{"formula": "the asymmetric 52.2° grain boundary (3 -4 0)/(2 -11 10) (Σ75) in CsCl-type OsAl", "xc": "DFT (PBEsol)", "remark": "not checked against measurements", "excess energy of the grain boundary per unit area [J/m^2]": 1.6}